Calculated properties

| Formula | Symmetry | Method | Energy of formation [eV per atom] |
|---|---|---|---|
| Bi4SeS2Te3 | Pm | r2SCAN+D3(BJ) | -0.37 |
| SnGaAu2La | P4/nmm | PBEsol | -0.70 |
| HfBi2Cu2O4SeS | Cmcm | r2SCAN | -1.56 |
| GaIn3Pb2O8 | R-3m | MACE-MPA-0+D3(BJ) (machine-learned potential) | -1.65 |